Simulation summary

Cl on the Se site (ClSe) (next to 1 Cr, 3 Na and 2 Sc) in Na2ScCrSe4 (P2/m) (sublattice concentration 1/16) was studied in DD-r2SCANH, where its theoretical electronic gap between occupied and empty levels equals 1.023 eV, its total magnetic moment per cell equals 13 μ_B and its maximum local spin moment equals 3.706 μ_B.
A neutral Sb vacancy in LiMnSb (P4/nmm) (24-atom cell) was studied in r²SCAN, where its theoretical electronic gap between occupied and empty levels equals 0.000 eV.
diamond-cubic germanium (Fd-3m) was studied in LDA, where its theoretical electronic gap between occupied and empty levels equals 0.000 eV.
Cd5Zn3S6Te2 (R3m) was studied in GGA-PBEsol, where its theoretical electronic gap between occupied and empty levels equals 0.000 eV.
Within HSE, Au on the Bi site (AuBi) (6-fold site) in pilsenite (Bi4Te3) (sublattice concentration 1/16) is found to have a theoretical electronic gap between occupied and empty levels of 0.000 eV.
Within HSE, a neutral Ge vacancy (VGe) (site 4 of 4) in ordered Sn0.25Si0.25Ge0.5 (Pmc21) (32-site supercell) is found to have a theoretical electronic gap between occupied and empty levels of 0.000 eV.
Within optB86b-vdW, As on the O site (AsO) (next to 1 Bi and 2 Mg) in MgBi2O4 (C2/m) (sublattice concentration 1/16) is found to have a theoretical electronic gap between occupied and empty levels of 0.116 eV.
ScAsS (P4/nmm) was studied in HSE, where its theoretical electronic gap between occupied and empty levels equals 0.000 eV.
Within HSE, Si on the Ga site (SiGa) (next to 4 N) in Ga2NP (R3m) (sublattice concentration 1/16) is found to have a theoretical electronic gap between occupied and empty levels of 0.000 eV.
As on the Te site (AsTe) (next to 4 Pb and 2 Sn) in PbSnSTe (P-1) (sublattice concentration 1/8) was studied in HSE, where its theoretical electronic gap between occupied and empty levels equals 0.000 eV.
A neutral O vacancy (site 1 of 3) in KGaCr2O8 (C2/m) (36-atom cell) was studied in GW (G₀W₀@r2SCAN), where its theoretical electronic gap between occupied and empty levels equals 2.293 eV.
Within r²SCAN, Sn on the Sb site (SnSb) (site 5 of 5) in Ga5AlPSb5 (P1) (sublattice concentration 1/10) is found to have a theoretical electronic gap between occupied and empty levels of 0.000 eV.
Within HSE, Sb on the S site (SbS) (site 1 of 3) in ordered ZnS0.5Se0.5 (Pm) (sublattice concentration 1/6) is found to have a theoretical electronic gap between occupied and empty levels of 0.000 eV.
In substituting for Sn (site 2 of 3) in Sn3Ge12Si (P3m1) (1 in 9) was studied in r2SCAN+rVV10, where its theoretical electronic gap between occupied and empty levels equals 0.000 eV.
Mg on the In site (MgIn) (site 2 of 5) in In5GaP4Sb2 (Cm) (sublattice concentration 1/15) was studied in HSE, where its theoretical electronic gap between occupied and empty levels equals 0.000 eV.
Within mBEEF, Br on the Se site (BrSe) in CuGa2AsSe2 (I-4m2) (sublattice concentration 1/10) is found to have a theoretical electronic gap between occupied and empty levels of 0.000 eV.
A neutral As-on-In antisite (site 1 of 5) in In5AlAs4Sb2 (P1) (24-atom cell) was studied in MS0, where its theoretical electronic gap between occupied and empty levels equals 0.000 eV.
Within HISS, Al on the In site (AlIn) (site 5 of 5) in In5GaNAs5 (P1) (sublattice concentration 1/10) is found to have a theoretical electronic gap between occupied and empty levels of 0.042 eV.
Sn on the In site (SnIn) (site 1 of 4) in In4Te2SeS (R3m) (sublattice concentration 1/16) was studied in rVV10, where its theoretical electronic gap between occupied and empty levels equals 0.000 eV.
Within rMS-RPBEl, the neutral Pb self-interstitial (Pb(i)) in PbSnSSe (P2/m) (32-site supercell) is found to have a theoretical electronic gap between occupied and empty levels of 0.035 eV.
Within HSE, Co substituting for Cu in Be2CuGaSe4 (I-42m) (1 in 4) is found to have a theoretical electronic gap between occupied and empty levels of 1.338 eV, a total magnetic moment per cell of 2 μ_B and a maximum local spin moment of 1.884 μ_B.
Cl on the O site (ClO) in BaCu2O4 (I41/a) (sublattice concentration 1/16) was studied in HSE, where its theoretical electronic gap between occupied and empty levels equals 1.326 eV, its total magnetic moment per cell equals 1 μ_B and its maximum local spin moment equals 0.604 μ_B.
Within GGA-PBEsol, Ge on the Cu site (GeCu) in stannite Cu2CdSiTe4 (I-42m) (sublattice concentration 1/8) is found to have a theoretical electronic gap between occupied and empty levels of 0.000 eV.
Within r2SCAN+rVV10, Ga20SnP15Sb6 (Cm) is found to have a theoretical electronic gap between occupied and empty levels of 0.000 eV.